Computed values

Within HSE06 on r²SCAN geometries, a Ga atom (bonded to 4 O; 3.79 Å from the defect) at an O vacancy holding two H (charge +2; as one H on metal and a hydroxyl; the missing O was bonded to 2 Ga and 1 Zn; nearest metals Ga at 1.9 Å, Ga at 1.9 Å, Zn at 2.6 Å, In at 3.6 Å and Ga at 3.8 Å) in a-InGaZnO$_4$ at a low density of 5.24 g/cm³ (remark: such values missed their lab check; a learned potential made the glass) is found to have a ⁷¹Ga C_Q of -17.8 MHz.